Calculated properties

When Al on In's site next to Mo on In's site in bixbyite In2O3 (Ia-3) (charge +1, spin 1, on the In site with 6 O at a mean 2.18 Å and the In site with 6 O at a mean 2.19 Å, about C1 symmetry, nucleus: In with 6 O at 2.11 to 2.28 Å, 3.37 Å from the atom with the most spin) is calculated with r²SCAN on HSE06 geometries, the e²Qq/h of ¹¹⁵In is -92.0 MHz and the spin-up minus spin-down electron count in the atom's Voronoi cell is 0.007 electrons.